| Crystal | Space group | System | Theory | Remark | Result |
|---|---|---|---|---|---|
| CdHg₄S₂Se₃(100) slab | I4̄m2, #119 | 6.4 Å slab | PBEsol | - | electron affinity χ 4.58 eV |
| Zr₄Ru₅Ga | P4/mmm, #123 | neutral gallium vacancy, 40-atom host supercell, chemical potentials taken from the elemental phases | r2SCAN | - | ΔEf 3.22 eV |
| Sc₂SbBi | P6₃/mmc, #194 | cadmium incorporated on the scandium sublattice, substitution level 1/16 | PET-OMat-S (machine-learned potential) | - | substitutional energy 2.28 eV |
| Hf₃ZrPd₄Ge₄ | Pm, #6 | - | r2SCAN+D3(BJ)+SOC | - | enthalpy of mixing ΔH_mix from the Pnma end members ZrPdGe and HfPdGe 0.009 meV per atom |
| In₈Te₃Se₄S | P3m1, #156 | - | SCAN+rVV10 | - | calculated largest Eg near the Fermi energy 0.392 eV; calculated energy of the lowest unoccupied state relative to the highest occupied state 0.392 eV |
| Hf₂FeIn(110) slab | P4/mmm, #123 | 10.7 Å slab | r2SCAN | - | mean distance to the closest neighbouring atom 2.709 Å; slab thickness between the outermost nuclei 8.835 Å; shortest interatomic distance 2.500 Å |
| RaHN | I4mm, #107 | neutral nitrogen vacancy, 24-atom host supercell, chemical potentials taken from the elemental phases | PET-MAD-S 1.6 (machine-learned potential) | - | ΔEf 0.97 eV |
| CaY2Au2CuIn3 | Cm | Li substituting for Au, 1 in 6 | SOGGA11 | - | mean density of states in a window of roughly ±0.4 eV centred on EF 0.496 states/eV per atom |
| HfZrSe₂Te₂ | Pm, #6 | isolated sheet, layer number N = 1 | rVV10 | - | vacuum work function 4.92 eV |
| Au₄Cu₃(100) slab | I4/mmm, #139 | 7.3 Å slab | WC | - | calculated bandgap 0.00 eV |
| Ni₂MoGe₃ | Pmc2₁, #26 | - | PET-OMat-S (machine-learned potential) | - | bulk elastic modulus 151 GPa |
| Pd₅Au₂Zn₂ | C2/m, #12 | neutral zinc vacancy, 36-atom host supercell, chemical potentials taken from the elemental phases | r2SCAN | - | ΔEf 2.12 eV |
| Ag2CuTaTe4 | P-42m | - | r2SCAN | - | bulk elastic modulus 24 GPa |
| Ba₃Rh₂BiO₉ | P3̄m1, #164 | - | LDA | doubtful | max. atomic spin moment ms 0.036 Bohr magnetons |
| ZrNi₅As | P4/mmm, #123 | gallium incorporated on the arsenic sublattice, substitution level 1/4 | HISS | - | mean density of states in a window of roughly ±0.4 eV centred on EF 0.248 states/eV per atom |
| RbMnO₂ | P1̄, #2 | - | r2SCAN+rVV10 | not the ground state | calculated largest Eg near the Fermi energy 1.337 eV; calculated energy of the lowest unoccupied state relative to the highest occupied state 1.337 eV |